Calculated properties

With HSE06 hybrid DFT, we obtain for Po [R-3m] a mean density of states in a window of roughly ±0.4 eV centred on EF of 0.508 states/eV per atom. With optB88-vdW, we obtain for a neutral missing hafnium atom (VHf) (next to 3 C and 1 N) in monoclinic Hf8C3N2 [C2/m] (supercell size: 26 atoms) a mean density of states in a window of roughly ±0.4 eV centred on EF of 0.407 states/eV per atom. With r²SCAN+rVV10, we obtain for Pt substituting for Au (14-fold site) in CaY2Au3 [P4/mmm] (1 in 12) a mean density of states in a window of roughly ±0.4 eV centred on EF of 0.546 states/eV per atom. Calculations on a beryllium dopant on a silicon site (BeSi) in tetragonal Ta2Si [I4/mcm] (doped with 12.5% beryllium) with HSE06 hybrid DFT yield a mean density of states in a window of roughly ±0.4 eV centred on EF of 0.417 states/eV per atom. With DFT (PBEsol), we obtain for a vanadium dopant on an indium site in cubic Nb3In [Pm-3n] (doped with 12.5% vanadium) a mean density of states in a window of roughly ±0.4 eV centred on EF of 1.184 states/eV per atom. With TM, we obtain for monoclinic Ni3Sb2As2 [P2_1/c] a mean density of states in a window of roughly ±0.4 eV centred on EF of 0.507 states/eV per atom. Calculations on rhombohedral Hf2NiAl3 [R-3m] with r2SCAN meta-GGA yield a mean density of states in a window of roughly ±0.4 eV centred on EF of 0.727 states/eV per atom. With r²SCAN-L, we obtain for tetragonal Ta2Se [P4/nmm] a mean density of states in a window of roughly ±0.4 eV centred on EF of 0.575 states/eV per atom. With BEEF-vdW, we obtain for tetragonal HfSnTe2 [P4mm] a mean density of states in a window of roughly ±0.4 eV centred on EF of 0.678 states/eV per atom. Calculations on a neutral Ge vacancy (site 10 of 13) in SnGe13C2 [Cm] (48-atom cell) with DFT (PBEsol) yield a mean density of states in a window of roughly ±0.4 eV centred on EF of 0.181 states/eV per atom. Calculations on tetragonal MgNbGa2 [P4/mmm] with HISS yield a mean density of states in a window of roughly ±0.4 eV centred on EF of 0.350 states/eV per atom. With r²SCAN+SOC, we obtain for a neutral Au vacancy (12-fold site) in MgAu6 [P4/mmm] (28-atom cell) a mean density of states in a window of roughly ±0.4 eV centred on EF of 0.280 states/eV per atom. With rev-vdW-DF2, we obtain for tetragonal Pd6AgBi [P4/mmm] a mean density of states in a window of roughly ±0.4 eV centred on EF of 0.791 states/eV per atom. With HSE06 hybrid DFT, we obtain for monoclinic Sn5Te6 [C2/m] a mean density of states in a window of roughly ±0.4 eV centred on EF of 0.451 states/eV per atom. With r²SCAN+rVV10+SOC, we obtain for hexagonal Ta2CN [P-6m2] a mean density of states in a window of roughly ±0.4 eV centred on EF of 0.478 states/eV per atom. Calculations on a neutral Te interstitial in Sc4P3Te [P63/mmc] (48-atom cell) with HSE06 hybrid DFT yield a mean density of states in a window of roughly ±0.4 eV centred on EF of 0.239 states/eV per atom. With r²SCAN+SOC, we obtain for Ba2Pt6SnGe [C2/m] a mean density of states in a window of roughly ±0.4 eV centred on EF of 0.334 states/eV per atom. Calculations on monoclinic ordered LaFeSi0.5Ge1.5 [Pm] with r²SCAN+rVV10 yield a mean density of states in a window of roughly ±0.4 eV centred on EF of 0.524 states/eV per atom. With rev-vdW-DF2, we obtain for triclinic Mg2Pt3Pd8 [P-1] a mean density of states in a window of roughly ±0.4 eV centred on EF of 1.087 states/eV per atom. Calculations on Ta2Pt2SiGe [Pmn21] with r2SCAN meta-GGA yield a mean density of states in a window of roughly ±0.4 eV centred on EF of 0.494 states/eV per atom and an E_mix (ref. TaPtSi and TaPtGe, both Pnma) of 2.630 meV atom⁻¹. Calculations on a neutral strontium self-interstitial (Sr_{i}) in triclinic SrLaGa2 [P-1] (supercell size: 32 atoms) with DFT (PBEsol) yield a mean density of states in a window of roughly ±0.4 eV centred on EF of 0.750 states/eV per atom. With optB88-vdW, we obtain for a neutral missing magnesium atom (VMg) in monoclinic Li2MgIrO4 [P2/m] (supercell size: 32 atoms) a mean density of states in a window of roughly ±0.4 eV centred on EF of 0.416 states/eV per atom, a spin polarisation near the Fermi level of -20.74 %, a net μ_spin per cell of 4.509 μB and a max. atomic spin moment ms of 0.595 μB. Calculations on Ag substituting for Pd (6-fold site) in BaPd5 [P6/mmm] (1 in 30) with r2SCAN meta-GGA yield a mean density of states in a window of roughly ±0.4 eV centred on EF of 0.804 states/eV per atom. Calculations on a neutral H interstitial in Hf6PtAl2 [P-62m] (27-atom cell) with r²SCAN+SOC yield a mean density of states in a window of roughly ±0.4 eV centred on EF of 0.690 states/eV per atom. Calculations on a germanium dopant on an aluminum site (GeAl) (site 4 of 4) in trigonal CaMg3Al8 [P3m1] (1/24 substitution) with r²SCAN+SOC yield a mean density of states in a window of roughly ±0.4 eV centred on EF of 0.400 states/eV per atom. Calculations on a neutral Cu-on-In antisite in InCu3O2 [Ibam] (36-atom cell) with DFT-LDA yield a mean density of states in a window of roughly ±0.4 eV centred on EF of 0.138 states/eV per atom. Calculations on tetragonal Ti5Te4 [I4/m] with DFT-LDA yield a mean density of states in a window of roughly ±0.4 eV centred on EF of 0.920 states/eV per atom. Calculations on Ba2YFe3O8 [P4/mmm] with MS-B86bl (remark: not the ground state) yield a mean density of states in a window of roughly ±0.4 eV centred on EF of 0.249 states/eV per atom, a spin polarisation near the Fermi level of -45.03 % and a max. atomic spin moment ms of 3.961 μB. In the lab, Ba2YFe3O8 (P4/mmm) shows an ordered moment of 3.8 μB (for Fe, 10 K, neutron diffraction). Calculations on a neutral missing manganese atom (VMn) (site 2 of 3) in orthorhombic Mn5Al [Cmmm] (supercell size: 36 atoms) with DFT (PBEsol) (remark: doubtful) yield a mean density of states in a window of roughly ±0.4 eV centred on EF of 1.142 states/eV per atom, a spin polarisation near the Fermi level of 31.27 %, a net μ_spin per cell of 15.42 μB and a max. atomic spin moment ms of 2.510 μB. With DFT (PBEsol), we obtain for rhombohedral Hf2Nb2WC5 [R3m] a mean density of states in a window of roughly ±0.4 eV centred on EF of 0.285 states/eV per atom. Calculations on rhombohedral LaPdAuAg [R3m] with DFT (PBEsol) yield a mean density of states in a window of roughly ±0.4 eV centred on EF of 0.431 states/eV per atom. Calculations on hexagonal ZrRh3Ge2 [P6_3/mmc] with SCAN yield a mean density of states in a window of roughly ±0.4 eV centred on EF of 0.307 states/eV per atom.